[rev-vdW-DF2//r2SCAN+rVV10] Ge(110)-H surface, reaction SiCl2(g) + H* → SiHCl2* (insertion in a surface bond) at a surface Ge atom, lateral cell area of 1.36 nm² (remark: not checked against measurements): activation barrier (from the adsorbed state) = 0.72 eV, transition-state energy (relative to the separated reactants) = 0.13 eV, reverse barrier = 1.90 eV